Simulation summary

Ni2Al5 in P63/mmc, #194, Fe replacing Ni (9-fold site), 1 in 8
functional: DFT-r2SCAN
energy of substitution: 0.79 eV

ordered AlSe0.5S0.5, I replacing Se in a sheet, 1 in 9
functional: DFT-PBE
remark: doubtful: it includes the strain energy of another functional's geometry
energy of substitution: 1.79 eV

ordered Ge0.1Si0.9 in Cm, #8, Ga replacing Si (site 1 of 5), 1 in 27
functional: DFT-PBEsol
remark: doubtful
energy of substitution: 0.51 eV

Hf3ZrC2N2 in I4/mmm, S substituting for N, 1 in 8
functional: DFT-r2SCAN
remark: doubtful: two programs disagree under PBEsol
energy of substitution: 2.30 eV

GaAlO3 in Cm, #8, Cl replacing O (next to 1 Al and 2 Ga), 1 in 18
functional: MACE-MPA-0 (machine-learned potential)
energy of substitution: 4.22 eV

enargite Cu3AsS4, P replacing As, 1 in 4
functional: MACE-MPA-0 (machine-learned potential)
energy of substitution: -0.55 eV

GaSe (gallium(II) selenide) in P-6m2, #187, Cd replacing Ga (site 1 of 2), 1 in 16
functional: SevenNet-0 (machine-learned potential)
remark: doubtful: it includes the strain energy of another functional's geometry
energy of substitution: 1.01 eV

ordered Ge1.5Si1.5N4 in P-6, #174, C replacing N (next to 3 Ge), 1 in 16
functional: vdW-DF-cx
remark: doubtful: it includes the strain energy of another functional's geometry
energy of substitution: 2.93 eV

ordered Ga0.5Al0.5As0.5Sb0.5 in R3m, #160, Se replacing As, under +2% of biaxial strain in the (0001) plane (on the ordered crystal's own axes), 1 in 7
functional: PW91
energy of substitution: 0.28 eV

ordered ZnSe0.5Te0.5 in R3m, #160, In replacing Zn (next to 1 Se and 3 Te), 1 in 14
functional: PET-OMat-S (machine-learned potential)
energy of substitution: 0.92 eV

ordered AlP0.5As0.25Sb0.25 in P-42m, #111, Se replacing P, 1 in 8
functional: RPBE+D3
remark: doubtful: it includes the strain energy of another functional's geometry
energy of substitution: 0.36 eV

ordered Ga0.4Al0.6 in C2/m, #12, Sn replacing Ga, 1 in 16
functional: DFT-PBE
energy of substitution: 0.53 eV